Calculated properties

Crystal & Space group & System & Method & Remark & Isotropic ¹⁹⁹Hg hyperfine coupling a [MHz] & Axial ¹⁹⁹Hg hyperfine coupling b (A∥ = a + 2b) [MHz] \\
\hline
wurtzite AlN & P63mc & Hg on Al's site, charge +1, spin 1, about Cs symmetry, nucleus: Hg with 4 N at 2.11 to 2.26 Å, part of the defect, 2.26 Å from the atom with the most spin & DD-PBE0 on HSE06 geometries & the isotropic part lacks core polarization & -1489 & -45.9 \\